Simulation summary

SiO$_2$(101) (α-cristobalite, 4.9 single silanols/nm²), band of the antisymmetric Si-O stretch of O bonded to two Si (one mode per cell) at the reacting site after the step O-SiMe3* + SiH2Cl2 → O-SiH2Cl* + SiMe3Cl (earlier: SiMe3(NMe2) binds at O-H and loses NMe2 as HNMe2), cell area 1.6 nm² by r2SCAN+rVV10 (remark: such values missed their lab check in r2SCAN+rVV10; the product may have lower forms) => vibrational frequency in the harmonic approximation 1168 cm-1, vibrational wavenumber in the harmonic approximation with hydrogen exchanged for deuterium 1164 cm-1
amorphous InGaZnO$_4$ surface with 6.9 OH groups per nm², band of the W-F stretch of F bonded to W (mixed with the bend of OH bonded to Ga and W; the higher in wavenumber of 2 such; one mode per cell) at the reacting site after the step O-H* + WF6 → O-WF5* + HF, cell area 1.2 nm² by rev-vdW-DF2 (remark: such values missed their lab check in r2SCAN+rVV10; one small patch, and a learned potential made the glass; the product may have lower forms) => vibrational frequency in the harmonic approximation 649 cm-1
pristine Si(001)(2×1), gain peak (mostly the symmetric Ge-H stretch of GeH2 bonded to Ge) in the infrared difference spectrum (after less before, reacting groups only, field normal to the surface, 20 cm-1 line width) of the step Ge2H6(g) → Ge2H5* + H* (at neighbouring atoms of two dimers in one row (bare Si and bare Ge)), cell area 2.4 nm² by r2SCAN+rVV10 (remark: the product may have lower forms) => vibrational frequency in the harmonic approximation 2139 cm-1
hydroxylated α-Al2O3(0001), with 15.3 bridging OH per nm², band of the symmetric Hf-O stretch of O bonded to two Al and Hf (mixed with the Al-O stretch of O bonded to two Al and Hf; skeletal bend at Al bonded to six O; one mode per cell) at the reacting site after the step O-H* + O-Hf(OH)3* → (O)2Hf(OH)2* + H2O (earlier: HfCl4 binds at O-H and loses Cl as HCl, then H2O replaces the grafted group's Cl with OH, releasing HCl (three times)), 1.4 nm² cell by r2SCAN+rVV10 (remark: such values missed their lab check in r2SCAN+rVV10; the product may have lower forms) => vibrational frequency in the harmonic approximation 861 cm-1, vibrational wavenumber in the harmonic approximation with hydrogen exchanged for deuterium 873 cm-1
(0001) surface of β-Si$_3$N$_4$ bearing 6.0 NH$_2$ and 6.0 NH per square nanometer, band of the symmetric N-H stretch of weakly hydrogen-bonded NH2 bonded to Si (one mode per cell) at the reacting site before the step N-H* + SiCl4 → N-SiCl3* + HCl, cell area 1.5 nm² by r2SCAN+rVV10 (remark: such values missed their lab check in r2SCAN+rVV10) => vibrational frequency in the harmonic approximation 3499 cm-1, vibrational wavenumber in the harmonic approximation with hydrogen exchanged for deuterium 2529 cm-1